Relaxed structures from a DFT study of these cases:
- an O vacancy with added H near the interface of monoclinic HfO2(001) on amorphous SiO2
- an O vacancy near the interface of monoclinic HfO2(001) on amorphous SiO2

They can include metastable forms and reference structures, such as a clean host or a free molecule. Learned potentials proposed many of the starting structures, and made any amorphous part.

A periodic cell (HHf50O177Si39, charge +3), relaxed in r2SCAN:
267
Lattice="11.4649 0 0 0.1224 11.5557 0 0 0 26.6217" pbc="T T T"
O 10.489 1.843 0.106
O 0.52 4.08 0.055
O 2.919 8.632 0.134
O 7.951 8.835 0.087
O 3.457 11.331 0.085
O 1.187 6.73 0.237
O 6.192 4.149 0.288
O 2.812 2.31 0.501
O 9.637 5.328 0.481
O 0.62 9.318 0.539
O 7.479 0.263 0.604
Hf 5.711 11.411 0.626
O 5.483 7 0.769
Hf 3.575 6.773 0.99
Hf 10.018 9.021 0.965
Hf 0.796 2.24 1.204
Hf 7.791 4.498 1.234
Hf 4.751 3.184 1.335
Hf 9.146 0.79 1.392
Hf 0.138 5.583 1.568
Hf 2.44 10.112 1.555
Hf 6.845 8.01 1.655
O 1.218 0.324 1.78
O 8.336 2.695 1.823
O 3.654 4.885 1.776
O 5.866 9.746 1.879
O 10.65 7.36 2.006
O 5.499 1.464 2.336
O 10.157 10.702 2.415
O 0.935 3.783 2.538
O 7.773 6.183 2.454
O 3.318 8.366 2.599
O 10.837 1.759 2.73
O 8.634 8.688 2.722
O 6.324 4.038 2.817
O 1.705 6.278 2.816
O 3.875 10.976 2.8
O 3.564 2.846 3.223
O 10.322 5.113 3.212
O 8.152 0.561 3.28
O 1.268 9.744 3.281
O 5.921 7.598 3.497
Hf 0.235 0.008 3.635
Hf 7.165 2.304 3.659
Hf 2.657 4.617 3.668
Hf 9.516 6.98 3.691
Hf 4.871 9.361 3.739
Hf 4.004 1.065 4.011
Hf 10.883 3.361 4.123
Hf 6.347 5.702 4.139
Hf 1.802 7.94 4.113
Hf 8.699 10.318 4.085
O 1.966 0.794 4.413
O 8.881 3.025 4.523
O 4.348 5.412 4.473
O 6.692 10.042 4.473
O 11.252 7.562 4.577
O 5.892 1.322 5.042
O 1.33 3.638 5.094
O 8.239 5.939 5.103
O 10.578 10.552 5.068
O 3.679 8.25 5.172
O 11.164 1.473 5.318
O 6.622 3.79 5.382
O 2.087 6.089 5.412
O 8.978 8.405 5.384
O 4.408 10.724 5.371
O 3.628 2.055 5.915
O 10.526 4.425 5.934
O 1.401 8.997 5.926
O 8.313 11.344 5.939
O 5.987 6.613 6.053
Hf 1.621 1.755 6.238
Hf 8.513 4.076 6.307
Hf 3.963 6.375 6.343
Hf 10.89 8.661 6.315
Hf 6.319 10.987 6.285
Hf 9.939 0.44 6.698
Hf 5.354 2.754 6.694
Hf 0.802 5.084 6.736
Hf 3.153 9.656 6.727
Hf 7.719 7.381 6.752
O 2.184 11.457 7.048
O 4.381 4.53 7.115
O 6.765 9.17 7.131
O 9.055 2.282 7.197
O 11.376 6.9 7.255
O 6.268 1.07 7.696
O 1.675 3.391 7.7
O 8.608 5.699 7.736
O 10.919 10.307 7.678
O 4.048 7.975 7.778
O 0.142 1.322 7.89
O 7.06 3.647 7.972
O 2.474 5.944 8.033
O 4.82 10.545 7.974
O 9.387 8.233 8.072
O 2.033 9.298 8.526
O 8.869 0.101 8.573
O 4.325 2.441 8.576
O 11.139 4.725 8.595
O 6.702 7.091 8.67
Hf 1.139 11.123 8.809
Hf 7.941 1.898 8.901
Hf 3.356 4.225 8.918
Hf 5.706 8.848 8.948
Hf 10.296 6.562 9.014
Hf 4.768 0.61 9.302
Hf 0.171 2.906 9.283
Hf 7.139 5.25 9.328
Hf 2.571 7.554 9.413
Hf 9.391 9.848 9.379
O 2.767 0.258 9.681
O 5.143 4.961 9.76
O 7.419 9.578 9.801
O 9.662 2.37 10.005
O 0.574 7.078 10.006
O 6.669 0.861 10.32
O 2.022 3.16 10.263
O 8.998 5.484 10.323
O 11.298 10.125 10.272
O 0.48 1.021 10.382
O 4.466 7.77 10.386
O 7.341 3.393 10.534
O 2.886 5.578 10.624
O 5.139 10.236 10.616
O 9.757 8 10.833
O 4.396 1.57 11.139
O 2.175 8.784 11.12
O 11.277 3.902 11.211
O 9.013 10.959 11.266
Hf 2.338 1.332 11.407
Hf 9.249 3.836 11.451
Hf 4.829 5.92 11.536
O 6.808 6.197 11.462
Hf 10.715 0.037 11.677
Hf 0.241 8.201 11.72
Hf 7.033 10.494 11.663
Hf 6.219 2.212 11.836
Hf 1.58 4.595 11.98
Hf 3.878 9.374 11.996
Hf 8.424 7.119 12.376
O 2.74 11.059 12.372
O 5.223 3.961 12.454
O 7.476 8.823 12.48
O 1.599 6.786 12.633
O 2.66 2.958 12.748
O 0.123 10.054 12.808
O 0.783 0.844 12.864
O 8.138 2.779 12.901
O 4.18 7.538 12.932
O 7.166 0.587 13.033
O 9.368 5.085 13.042
O 10.585 7.179 13.228
O 5.251 10.64 13.188
O 3.41 5.221 13.261
Si 4.05 3.402 13.515
Si 1.45 10.87 13.475
O 9.745 0.805 13.626
O 4.964 1.86 13.596
O 0.468 4.752 13.617
Si 2.904 6.74 13.599
Si 8.25 1.482 13.859
Si 10.645 5.65 13.899
O 2.228 9.307 13.88
Si 4.92 0.309 14.252
H 10.456 0.946 14.272
O 7.984 6.928 14.336
O 3.445 0.229 14.882
O 3.847 3.546 15.083
O 2.701 7.165 15.143
O 1.149 11.246 15.073
O 7.989 1.746 15.422
Si 2.073 8.65 15.383
O 5.885 0.331 15.545
O 10.493 5.504 15.523
O 0.542 8.442 15.848
Si 8.077 7.334 15.865
Si 2.511 11.252 15.973
O 9.371 8.337 16.087
Si 6.675 1.465 16.393
O 6.729 7.972 16.421
O 2.79 9.693 16.385
O 5.867 2.859 16.589
Si 4.456 3.672 16.56
O 4.55 5.261 16.829
Si 10.763 8.465 16.845
O 8.443 6.12 16.93
Si 9.946 5.591 17.022
O 2.358 0.61 17.247
O 4.411 7.832 17.522
O 3.381 3.057 17.579
O 10.997 6.887 17.674
Si 5.923 8.411 17.749
O 7.054 0.857 17.829
O 10.751 9.716 17.825
O 2.264 6.283 17.894
Si 3.909 6.325 17.872
O 6.184 9.993 17.867
O 10.107 4.391 18.068
Si 2.84 1.727 18.299
Si 0.925 6.517 18.747
Si 7.025 11.066 18.748
O 1.5 2.086 19.086
O 6.421 7.758 19.15
Si 10.176 10.527 19.146
O 8.563 10.623 19.081
O 10.817 0.398 19.243
O 4.032 1.125 19.174
O 4.526 5.921 19.307
O 0.468 5.239 19.585
O 1.026 7.854 19.577
Si 10.589 4.308 19.662
Si 0.298 1.502 19.99
Si 5.846 6.532 20.041
O 6.137 11.268 20.087
O 10.838 2.819 20.192
O 7.058 5.483 20.192
O 10.661 9.6 20.377
Si 4.795 0.698 20.535
O 1.831 10.111 20.518
O 9.537 4.979 20.659
Si 0.672 8.986 20.669
O 5.57 1.955 21.153
O 1.003 0.911 21.332
Si 8.091 5.067 21.375
O 3.626 0.098 21.513
O 5.321 6.945 21.517
Si 2.176 11.243 21.652
O 7.587 3.624 21.959
O 5.079 4.321 21.97
Si 6.07 3.063 22.199
O 0.666 8.395 22.159
O 8.156 6.225 22.522
Si 4.94 5.806 22.609
O 1.781 10.58 23.093
O 3.467 5.925 23.194
Si 0.817 9.303 23.496
O 5.938 2.375 23.67
O 5.963 5.887 23.856
Si 7.379 6.631 23.909
O 10.835 9.784 23.996
O 7.13 8.193 24.2
O 10.159 0.68 24.317
O 11.176 2.999 24.417
O 1.744 4.553 24.383
O 8.32 10.409 24.489
O 3.489 1.423 24.555
Si 3.217 5.141 24.598
O 10.79 5.551 24.739
O 1.408 8.367 24.653
Si 4.799 2.392 24.806
Si 9.845 10.752 24.808
O 4.207 3.883 24.887
Si 0.335 4.346 25.06
Si 11.08 1.62 25.203
O 8.208 6.037 25.167
Si 7.298 9.412 25.262
O 1.123 1.106 25.692
Si 9.713 6.24 25.724
O 5.964 10.198 25.685
O 3.435 6.139 25.792
Si 2.764 1.1 25.967
O 10.164 7.746 26
Si 1.417 8.209 26.245
O 5.251 1.815 26.281
O 9.999 10.77 26.432

A periodic cell (HHf50O177Si39, charge +3), relaxed in r2SCAN:
267
Lattice="11.4649 0 0 0.1224 11.5557 0 0 0 26.6217" pbc="T T T"
O 10.49 1.829 0.12
O 0.513 4.071 0.069
O 2.912 8.626 0.143
O 7.942 8.822 0.095
O 3.454 11.322 0.094
O 1.18 6.722 0.24
O 6.192 4.147 0.3
O 2.807 2.301 0.517
O 9.626 5.324 0.482
O 7.475 0.244 0.627
O 0.612 9.309 0.551
Hf 5.702 11.401 0.654
O 5.476 6.987 0.785
Hf 3.567 6.766 0.998
Hf 10.011 9.012 0.976
Hf 0.795 2.229 1.22
Hf 7.792 4.487 1.246
Hf 9.142 0.779 1.408
Hf 4.753 3.182 1.359
Hf 0.134 5.574 1.578
Hf 2.433 10.104 1.567
Hf 6.84 7.997 1.668
O 1.211 0.313 1.792
O 8.331 2.682 1.832
O 3.641 4.877 1.779
O 5.859 9.73 1.888
O 10.643 7.349 2.013
O 5.497 1.453 2.356
O 10.154 10.689 2.427
O 7.768 6.17 2.467
O 0.931 3.772 2.55
O 3.313 8.355 2.607
O 10.835 1.746 2.748
O 8.629 8.677 2.731
O 6.317 4.026 2.824
O 1.696 6.269 2.824
O 3.874 10.969 2.801
O 3.565 2.842 3.242
O 10.317 5.1 3.218
O 8.155 0.552 3.298
O 1.267 9.735 3.296
O 5.921 7.59 3.512
Hf 7.16 2.291 3.67
Hf 2.648 4.609 3.682
Hf 9.511 6.968 3.7
Hf 4.863 9.349 3.749
Hf 0.353 11.552 3.654
Hf 3.995 1.053 4.024
Hf 10.882 3.349 4.138
Hf 1.794 7.928 4.127
Hf 8.696 10.305 4.1
Hf 6.341 5.691 4.15
O 1.958 0.785 4.424
O 8.877 3.016 4.529
O 4.342 5.409 4.475
O 6.684 10.04 4.473
O 11.245 7.549 4.587
O 5.886 1.311 5.051
O 1.327 3.626 5.106
O 8.237 5.928 5.115
O 10.576 10.539 5.086
O 3.671 8.241 5.182
O 11.161 1.462 5.346
O 6.616 3.778 5.381
O 2.081 6.075 5.42
O 8.972 8.393 5.389
O 4.394 10.714 5.372
O 3.62 2.029 5.933
O 10.52 4.413 5.945
O 1.391 8.972 5.943
O 8.309 11.324 5.955
O 5.984 6.592 6.066
Hf 1.615 1.731 6.267
Hf 8.507 4.06 6.313
Hf 10.881 8.641 6.332
Hf 6.309 10.979 6.285
Hf 3.958 6.366 6.35
Hf 9.933 0.423 6.721
Hf 5.347 2.747 6.699
Hf 0.797 5.064 6.749
Hf 3.136 9.651 6.741
Hf 7.721 7.365 6.76
O 4.363 4.516 7.114
O 6.751 9.149 7.116
O 2.147 11.431 7.061
O 9.046 2.266 7.197
O 11.369 6.879 7.267
O 6.257 1.059 7.694
O 1.665 3.37 7.711
O 10.912 10.286 7.702
O 8.609 5.68 7.75
O 4.04 7.96 7.787
O 0.128 1.298 7.942
O 7.049 3.638 7.964
O 2.465 5.928 8.042
O 4.811 10.536 7.963
O 9.385 8.216 8.074
O 2.031 9.287 8.548
O 8.875 0.097 8.593
O 4.326 2.439 8.58
O 11.136 4.706 8.608
O 6.708 7.078 8.678
Hf 7.931 1.886 8.903
Hf 3.343 4.208 8.922
Hf 5.72 8.84 8.933
Hf 1.11 11.099 8.865
Hf 10.28 6.538 9.024
Hf 4.755 0.599 9.29
Hf 0.145 2.89 9.315
Hf 7.136 5.229 9.334
Hf 2.568 7.537 9.416
Hf 9.423 9.839 9.398
O 2.74 0.28 9.657
O 5.131 4.955 9.759
O 7.43 9.58 9.775
O 9.639 2.381 10.006
O 0.569 7.057 10.014
O 6.655 0.849 10.311
O 2.008 3.151 10.272
O 8.99 5.446 10.347
O 11.315 10.081 10.316
O 4.479 7.763 10.392
O 0.444 1.015 10.48
O 7.322 3.374 10.514
O 2.879 5.573 10.64
O 5.151 10.232 10.576
O 9.739 7.969 10.816
O 4.37 1.555 11.124
O 2.192 8.739 11.136
O 11.256 3.89 11.239
O 9.042 10.887 11.278
Hf 2.341 1.329 11.41
Hf 9.21 3.797 11.494
Hf 4.822 5.896 11.542
O 6.799 6.165 11.467
Hf 7.057 10.497 11.637
Hf 0.22 8.219 11.686
Hf 10.672 0.099 11.834
Hf 6.191 2.216 11.825
Hf 3.938 9.323 11.935
Hf 1.549 4.599 11.979
O 2.768 10.981 12.27
O 5.171 3.954 12.449
Hf 8.414 7.102 12.362
O 7.44 8.794 12.445
O 2.622 2.965 12.75
O 1.587 6.813 12.664
O 7.923 2.909 12.942
O 4.18 7.518 12.948
O 0.152 10.06 12.865
O 7.131 0.618 12.991
O 0.923 0.814 12.982
O 9.373 5.077 13.058
O 10.57 7.188 13.214
O 5.266 10.61 13.152
O 9.746 1.112 13.327
O 3.385 5.208 13.296
Si 1.54 10.828 13.408
Si 4.007 3.404 13.516
O 4.899 1.842 13.573
O 0.475 4.77 13.636
Si 2.895 6.73 13.607
Si 8.274 1.541 13.765
Si 10.645 5.664 13.896
O 2.241 9.381 13.99
Si 4.927 0.293 14.19
O 7.985 6.925 14.333
O 3.407 0.112 14.774
O 3.814 3.498 15.097
H 0.55 0.585 15.173
O 2.703 7.174 15.156
O 1.146 11.293 15.206
O 7.99 1.679 15.358
Si 2.062 8.63 15.436
O 5.808 0.34 15.538
O 10.504 5.534 15.528
Si 8.071 7.314 15.862
O 0.528 8.452 15.874
Si 2.658 11.233 16.036
O 9.355 8.329 16.108
Si 6.685 1.458 16.332
O 6.717 7.94 16.419
O 5.893 2.87 16.547
Si 4.487 3.694 16.538
O 2.754 9.683 16.462
O 4.566 5.294 16.761
O 8.439 6.102 16.931
Si 10.742 8.455 16.867
Si 9.947 5.585 17.022
O 2.611 0.665 17.23
O 4.407 7.838 17.532
O 3.438 3.144 17.63
O 10.994 6.887 17.689
O 7.043 0.848 17.78
Si 3.921 6.317 17.846
Si 5.931 8.394 17.75
O 10.743 9.72 17.83
O 6.196 9.976 17.848
O 2.272 6.286 17.887
O 10.12 4.389 18.072
Si 2.906 1.811 18.338
Si 0.934 6.519 18.748
Si 7.022 11.072 18.716
O 1.467 2.067 18.973
O 6.426 7.736 19.148
O 8.559 10.638 19.077
O 10.819 0.397 19.242
Si 10.169 10.529 19.152
O 4.036 1.263 19.304
O 4.554 5.873 19.262
O 0.486 5.239 19.585
O 1.032 7.857 19.576
Si 10.603 4.311 19.665
Si 0.316 1.504 19.961
Si 5.854 6.496 20.026
O 6.118 11.265 20.044
O 10.867 2.822 20.19
O 7.073 5.458 20.194
O 10.662 9.603 20.38
O 1.837 10.11 20.514
Si 4.828 0.7 20.595
O 9.554 4.979 20.666
Si 0.675 8.987 20.672
O 1.07 0.934 21.282
O 5.667 1.883 21.264
Si 8.109 5.074 21.388
O 3.657 0.056 21.541
O 5.3 6.9 21.492
Si 2.195 11.237 21.649
O 7.622 3.639 22.003
O 5.095 4.277 21.978
O 0.669 8.397 22.161
Si 6.118 3.053 22.261
O 8.161 6.253 22.511
Si 4.941 5.77 22.602
O 1.761 10.592 23.085
O 3.47 5.888 23.189
Si 0.808 9.307 23.5
O 5.984 2.404 23.747
O 5.973 5.875 23.838
Si 7.379 6.639 23.904
O 10.822 9.78 23.992
O 7.11 8.194 24.207
O 10.157 0.673 24.329
O 11.173 2.991 24.43
O 1.744 4.545 24.401
O 8.312 10.403 24.5
O 3.508 1.425 24.575
Si 3.216 5.137 24.612
O 10.791 5.544 24.747
O 1.404 8.379 24.66
Si 4.812 2.399 24.849
Si 9.836 10.745 24.818
O 4.207 3.885 24.921
Si 0.332 4.338 25.075
Si 11.081 1.611 25.216
O 8.212 6.039 25.154
Si 7.287 9.409 25.276
O 1.126 1.097 25.693
Si 9.71 6.236 25.726
O 5.957 10.199 25.701
O 3.433 6.157 25.786
Si 2.766 1.095 25.979
O 10.162 7.742 26.004
O 5.25 1.812 26.32
Si 1.41 8.204 26.252
O 9.994 10.759 26.44

A periodic cell (HHf50O177Si39, charge +2, net moment 1 μB), relaxed in r2SCAN:
267
Lattice="11.4649 0 0 0.1224 11.5557 0 0 0 26.6217" pbc="T T T"
O 10.485 1.834 0.118
O 0.515 4.072 0.064
O 2.906 8.625 0.136
O 7.942 8.824 0.094
O 3.449 11.321 0.081
O 1.17 6.721 0.235
O 6.19 4.145 0.292
O 2.8 2.3 0.507
O 9.631 5.322 0.487
O 0.607 9.309 0.545
O 7.471 0.254 0.608
Hf 5.699 11.406 0.649
O 5.467 6.996 0.774
Hf 3.56 6.767 1.006
Hf 10.008 9.013 0.98
Hf 0.789 2.229 1.221
Hf 7.786 4.489 1.244
Hf 9.134 0.781 1.406
Hf 4.748 3.182 1.351
Hf 0.13 5.574 1.582
Hf 2.427 10.105 1.561
Hf 6.834 7.996 1.666
O 1.206 0.315 1.784
O 8.331 2.686 1.827
O 3.642 4.876 1.773
O 5.862 9.736 1.88
O 10.64 7.35 2.011
O 5.491 1.452 2.337
O 10.147 10.69 2.418
O 0.926 3.773 2.547
O 7.762 6.172 2.459
O 3.306 8.359 2.596
O 10.83 1.746 2.746
O 8.625 8.675 2.728
O 6.314 4.025 2.818
O 1.701 6.27 2.813
O 3.871 10.973 2.784
O 3.564 2.845 3.233
O 10.315 5.102 3.219
O 8.141 0.55 3.283
O 1.261 9.739 3.287
O 5.908 7.59 3.497
Hf 0.226 0.001 3.656
Hf 7.158 2.296 3.673
Hf 2.645 4.61 3.685
Hf 9.505 6.971 3.707
Hf 4.857 9.354 3.741
Hf 3.989 1.055 4.019
Hf 10.879 3.351 4.145
Hf 1.785 7.931 4.125
Hf 8.69 10.307 4.099
Hf 6.337 5.694 4.152
O 1.953 0.792 4.413
O 8.875 3.01 4.531
O 4.338 5.411 4.466
O 6.68 10.026 4.472
O 11.239 7.546 4.583
O 5.88 1.318 5.036
O 1.325 3.631 5.101
O 8.232 5.931 5.108
O 10.568 10.545 5.072
O 3.662 8.25 5.164
O 11.16 1.466 5.346
O 4.389 10.724 5.347
O 6.616 3.785 5.377
O 2.075 6.08 5.409
O 8.969 8.399 5.388
O 3.615 2.032 5.923
O 10.517 4.414 5.943
O 1.38 8.974 5.928
O 8.302 11.339 5.933
O 5.974 6.612 6.048
Hf 1.611 1.735 6.273
Hf 8.504 4.061 6.322
Hf 3.947 6.378 6.349
Hf 10.874 8.639 6.341
Hf 6.302 10.976 6.282
Hf 9.924 0.421 6.722
Hf 5.34 2.754 6.7
Hf 3.127 9.662 6.729
Hf 0.796 5.068 6.758
Hf 7.707 7.376 6.771
O 2.132 11.437 7.044
O 4.367 4.531 7.098
O 6.769 9.171 7.141
O 9.053 2.271 7.208
O 11.367 6.882 7.271
O 6.257 1.062 7.678
O 1.662 3.367 7.703
O 8.602 5.684 7.739
O 10.901 10.289 7.68
O 4.026 7.974 7.762
O 0.115 1.295 7.948
O 4.805 10.542 7.914
O 7.051 3.637 7.96
O 2.463 5.932 8.024
O 9.373 8.208 8.075
O 2.02 9.3 8.52
O 8.837 0.074 8.569
O 4.328 2.459 8.566
O 11.138 4.699 8.608
O 6.689 7.08 8.66
Hf 7.924 1.882 8.914
Hf 3.358 4.226 8.919
Hf 1.096 11.096 8.866
Hf 10.279 6.54 9.045
Hf 5.681 8.848 8.957
Hf 4.767 0.588 9.271
Hf 0.142 2.886 9.324
Hf 7.147 5.239 9.331
Hf 2.558 7.558 9.419
Hf 9.361 9.824 9.41
O 2.727 0.319 9.625
O 5.149 4.97 9.744
O 7.376 9.515 9.847
O 9.645 2.327 10.035
O 0.573 7.042 10.02
O 6.649 0.853 10.299
O 2.008 3.167 10.258
O 9.008 5.401 10.32
O 4.449 7.754 10.35
O 11.27 10.078 10.275
O 0.464 0.988 10.497
O 7.336 3.372 10.503
O 5.022 10.352 10.492
O 2.892 5.577 10.614
O 9.759 7.937 10.798
O 4.369 1.587 11.098
O 2.171 8.776 11.101
O 11.262 3.872 11.24
O 8.991 10.887 11.237
Hf 2.388 1.349 11.375
Hf 9.212 3.783 11.508
Hf 4.848 5.948 11.522
O 6.824 6.243 11.46
Hf 0.243 8.237 11.681
Hf 6.936 10.423 11.701
Hf 10.574 0.099 11.754
Hf 6.197 2.217 11.812
Hf 1.562 4.614 11.952
Hf 3.949 9.382 11.974
O 5.18 3.979 12.397
Hf 8.447 7.146 12.425
O 2.679 11.09 12.382
O 1.589 6.793 12.615
O 7.735 8.905 12.64
O 2.63 2.973 12.745
O 0.111 10.14 12.828
O 4.175 7.52 12.922
O 7.151 0.641 12.966
O 0.836 0.946 13.028
O 7.869 2.968 12.958
O 9.42 5.067 13.053
O 9.745 1.247 13.219
O 3.387 5.215 13.248
O 10.602 7.193 13.241
O 5.226 10.698 13.166
Si 4.028 3.452 13.483
Si 1.471 10.81 13.525
O 4.915 1.889 13.569
O 0.509 4.757 13.639
Si 2.893 6.736 13.574
H 0.511 1.514 13.737
Si 8.266 1.587 13.738
Si 10.681 5.657 13.9
O 2.21 9.274 13.887
Si 4.919 0.36 14.235
O 7.987 6.846 14.379
O 3.467 0.239 14.919
O 3.882 3.59 15.063
O 2.704 7.132 15.133
O 1.195 11.213 15.118
O 8.056 1.707 15.346
Si 2.088 8.613 15.39
O 5.909 0.348 15.506
O 10.526 5.512 15.534
Si 8.094 7.286 15.89
O 0.563 8.422 15.874
Si 2.565 11.209 16.005
O 9.383 8.301 16.111
Si 6.751 1.465 16.319
O 2.844 9.641 16.377
O 5.932 2.86 16.54
Si 4.511 3.656 16.529
O 6.75 7.928 16.456
O 4.592 5.235 16.865
Si 10.776 8.446 16.855
Si 9.98 5.569 17.03
O 8.472 6.086 16.972
O 2.417 0.518 17.316
O 3.426 2.999 17.517
O 4.431 7.812 17.545
O 11.023 6.871 17.696
O 7.1 0.848 17.77
Si 5.942 8.396 17.765
O 10.772 9.704 17.828
O 2.287 6.259 17.912
Si 3.934 6.302 17.889
O 6.211 9.981 17.856
O 10.156 4.372 18.081
Si 2.872 1.713 18.293
Si 7.056 11.076 18.707
Si 0.946 6.508 18.759
O 1.511 2.105 19.037
Si 10.202 10.53 19.136
O 8.59 10.632 19.07
O 10.851 0.398 19.237
O 4.047 1.179 19.229
O 6.428 7.764 19.182
O 4.54 5.91 19.334
O 0.49 5.242 19.618
O 1.052 7.849 19.583
Si 10.617 4.301 19.678
Si 0.338 1.505 19.97
O 6.168 11.286 20.048
Si 5.859 6.528 20.062
O 10.876 2.813 20.212
O 7.073 5.48 20.21
O 10.687 9.609 20.375
O 1.865 10.098 20.518
Si 4.834 0.695 20.55
O 9.55 4.963 20.67
Si 0.694 8.986 20.669
O 5.621 1.927 21.202
O 1.071 0.916 21.299
Si 8.108 5.066 21.392
O 3.675 0.061 21.523
O 5.332 6.933 21.539
Si 2.216 11.232 21.647
O 7.604 3.63 21.99
O 5.088 4.303 21.979
Si 6.092 3.058 22.232
O 0.676 8.399 22.161
O 8.167 6.231 22.532
Si 4.945 5.787 22.622
O 1.793 10.582 23.087
O 3.471 5.91 23.199
Si 0.821 9.31 23.497
O 5.951 2.386 23.708
O 5.973 5.865 23.864
Si 7.38 6.628 23.919
O 10.839 9.797 23.987
O 7.113 8.186 24.21
O 10.142 0.68 24.329
O 11.171 2.992 24.427
O 1.737 4.552 24.388
O 8.318 10.391 24.491
O 3.488 1.425 24.563
Si 3.209 5.14 24.611
O 10.784 5.543 24.746
O 1.401 8.372 24.657
Si 4.796 2.394 24.828
Si 9.839 10.746 24.815
O 4.199 3.883 24.901
Si 0.33 4.34 25.073
Si 11.073 1.613 25.215
O 8.208 6.034 25.175
Si 7.289 9.407 25.275
O 1.116 1.091 25.687
Si 9.712 6.237 25.734
O 5.959 10.2 25.692
O 3.423 6.147 25.795
Si 2.755 1.093 25.973
O 10.159 7.745 25.999
Si 1.404 8.202 26.25
O 5.242 1.813 26.298
O 9.993 10.759 26.436
